First-principles data

Pd4AgZnI [P4/mmm, No. 123] | r2SCAN | energy of formation -0.1 eV per atom
Gd2Ge2O7 [P4_12_12, No. 92] | BEEF-vdW | density 6.12 g/cm³ [expt.: Gd2Ge2O7 (phase not stated): density 6.7 g/cm³]
AgAl3P2Te2 [P-4m2, No. 115] | r²SCAN+rVV10 | net moment 0.0 μB per atom
MnTi7O16 [Pmm2] | HSE06 | computed band gap 2.3 eV